Task: estimate the r2SCAN+D4 result for trigonal LiGa<sub>3</sub>GeBiSb [P3m1].
Answer: K<sub>0</sub> 52 GPa

Task: estimate the r2SCAN result for tetragonal NaCaAs [P4/nmm].
Answer: K<sub>0</sub> 41 GPa